{"formula": "alpha-quartz GeO2", "sg": "P3121", "case": "B on Ge's site, net spin 2 μB at charge +1 and 1 μB at charge 0, in a metastable form at charge 0", "xc": "r²SCAN", "remark": "the same atoms are lower as another defect; from an extrapolated curve; such barriers missed their lab check, and real ones can be far lower", "classical hole trapping barrier from configuration-coordinate potential energy curves, defect charge 0 before capture [eV]": 0.20, "hole capture barrier from Marcus theory (initial charge state 0) [eV]": 0.20}
{"formula": "β-Si3N4 (0001) surface without adsorbates", "case": "surface Si atom (bonded to 3 N, and to O of the adsorbate; 0.3 Å below the adsorbate-free surface's top heavy atom) beside intact adsorbed AlMe2(OiPr), areal coverage of 0.67 per square nanometer", "xc": "r2SCAN ΔSCF on r2SCAN+rVV10 geometries", "remark": "its lab check passed, but had no case like this; the surface is metastable, as it has a lower form; at best metastable, as a reacted form is lower", "Si 2p3/2 BE (vs. E_vac of the adsorbate-free surface, one-point calibration to experiment) [eV]": 107.98, "Si 2p3/2 core-level shift with respect to the substrate line [eV]": 1.17, "initial-state contribution to the substrate-referenced silicon 2p3/2 binding-energy shift [eV]": 1.08, "final-state (screening) contribution to the Si 2p3/2 binding energy shift from the substrate line [eV]": 0.09}
{"formula": "bare GaAs(110)", "case": "C atom (bonded to 3 F and C; C-F 1.34 to 1.35 Å, C-C 1.53 Å) of intact adsorbed hexafluoroacetylacetone (enol), coverage 0.74 per nm²", "xc": "r2SCAN+rVV10", "z − z(top heavy atom of the adsorbate-free surface) [Å]": 3.6}
{"formula": "gaseous In(NCO)3", "case": "name: tris(isocyanato)indium", "xc": "binary-encounter-Bethe (BEB) theory on G0W0 levels//ωB97X-D3(BJ)", "remark": "not checked against measurements", "electron energy at the ionization cross section maximum [eV]": 94}
{"formula": "dissociation of adsorbed AlI3 into adsorbed AlI2 and I on PF3-precovered Al/Rh-terminated RhAl(110) (3.0 PF3/nm²)", "case": "simulation cell of 1.01 nm² in the surface plane", "xc": "harmonic transition-state theory on rev-vdW-DF2", "remark": "this method missed its lab check on clean surfaces' barriers; a bond is so stretched that an adsorbate may be little more than its pieces; an adsorbed state may be short-lived; it may split as it lands; the layer rearranges into a higher form than its reference, and a lower one may exist; no saddle, as the path falls straight to the products; may be too fast, as any rise to the separated fragments isn't counted", "log10 kf(200 °C) in s⁻¹": 10.5, "log10 kf(300 °C) in s⁻¹": 10.9, "log10 kf(400 °C) in s⁻¹": 11.1}
{"formula": "reactant complex of the gas-phase abstraction Ru(C6H6)(chd) + Br → Ru(cyclo[CH2CHCHCHCHCH])(C6H6) + HBr", "case": "doublet; chd: 1,3-cyclohexadiene", "xc": "ωB97X-D3(BJ)", "r(C–H) of the scissile bond [Å]": 1.10, "C–H Mayer BO (bond cleaved in the reaction)": 0.93, "Br–H distance (bond formed in the reaction) [Å]": 3.29, "MBO of the Br–H bond that forms in the reaction": 0.00}
{"formula": "bare C54-TiSi2(001)", "case": "Si atom (bonded to 2 Si and 2 Ti of the surface) of reacted SiCl2 (split into Si (on Si and Ti) and 2 × Cl (on Ti)), coverage 0.64 per nm²", "xc": "r2SCAN on r2SCAN+rVV10 geometries", "remark": "the thin slab distorts; the surface is metastable, as it has a lower form; other products may be lower", "initial-state Bader charge of Si (no core hole) [e]": -0.05, "atoms-in-molecules (AIM) charge on Si with the core vacancy present and its charge counted [e]": -1.23, "change in adsorbate Bader electron population from the ground state to the core-hole state (overestimates electron transfer)": 2.19}
{"formula": "step SiH3Cl* → SiH3* + Cl* on EtCp-precovered NiSi(111) (Ni/Si termination, 1.9 EtCp nm⁻²)", "case": "simulation cell of 1.54 nm² in the surface plane", "xc": "harmonic transition-state theory on rev-vdW-DF2", "remark": "this method missed its lab check on clean surfaces' barriers", "log10 of the reverse rate constant in s⁻¹ at 300 °C, per site at unit coverages": -0.2, "log10 of the unblocked reaction probability per gas-surface encounter at 300 °C (no blocking by the layer)": -0.9}